compound; space group; system; functional; remark; result
SiHCl3 adsorbed on CH3-terminated Si(111), with one CH3 on each top Si atom; -; coverage 0.87 per nm², intact; rev-vdW-DF2//r²SCAN+rVV10; not checked against measurements; ΔE_ads (negative means binding) -0.28 eV
sodium–calcium neutral-atom pair in isolation; -; lowest electronic state found, relative to the separate atoms; scalar-relativistic MP2; not checked against measurements; "pair potential V(r) at r = 0.9 Å 88.91 eV; pair potential V(r) at r = 1 Å 63.56 eV; pair potential V(r) at r = 1.1 Å 45.15 eV; pair potential V(r) at r = 1.2 Å 31.63 eV; pair potential V(r) at r = 1.3 Å 22.24 eV; pair potential V(r) at r = 1.4 Å 15.89 eV"
the reaction CH2CHCHC* → CHCHCHC* + H* on Si-terminated C54-TiSi2(111); -; -; RPBE//rev-vdW-DF2; the surface itself rearranges; E_a from the adsorbed reactant 0.99 eV
RhAl; Pm-3m; free-standing 0.57 nm diameter [111] nanowire, 10 atoms per repeat, as Al5Rh5; PBEsol on rescaled r²SCAN geometries; "this method missed its lab check on elements' work functions; counted from a Fermi level inside its gap"; WF 4.52 eV
substitutional F at the O site in amorphous InGaZnO4 quenched at 270 K/ps; -; at an O site originally bonded to Ga at 1.80 Å, In at 2.16 Å, In at 2.17 Å; DD-PBE0; "a learned potential made the glass; not checked against measurements; one site in one model"; E_c − ε(1+/1-) 0.14 eV
hydrogen–mercury neutral-atom pair in isolation; -; lowest electronic state found, head-on collision, by centre-of-mass energy; scalar-relativistic LDA; not checked against measurements; "distance of closest approach at 1000 eV 0.2278 angstrom; distance of closest approach at 3000 eV 0.1327 angstrom"
Mn-substituted polar orthorhombic Hf0.5Zr0.5O2 with Mn on 3.12% of cation sites and 1.56% of the O sites vacant to compensate it; -; stress-free, one quasi-random Zr16Hf15MnO63 cell, uniform polarization reversal through the tetragonal structure; r²SCAN+rVV10; "this method missed its lab check; real films switch at far lower fields"; "ideal coercive field from the steepest point of the switching energy profile, forward 11.5 MV/cm; intrinsic coercive field from the maximum slope of the switching path, backward 10.3 MV/cm"
short-circuited V/PbTiO3/V heterostructure (tetragonal P4mm film, all layers (001)-oriented); -; 16 cation planes thick, ending in TiO2 below and PbO above, bcc V strained to fit the film, abrupt single-domain model, polarized away from the top interface, at the interface that the polarization points away from; r²SCAN+rVV10; "not checked against measurements; the electrode is strained by up to 7.9%"; "vertical distance between the outermost film cations and the electrode's surface plane 2.50 angstrom; corrugation of the electrode plane nearest the film 0.57 angstrom; Q_Bader/A of the electrode's nearer half 3.44 e/nm²; ⟨q_Bader⟩ of the film's outermost O atoms -1.21 e; signed distance from the film's outermost cation plane to its outermost oxygen atom (outward positive) 0.46 angstrom"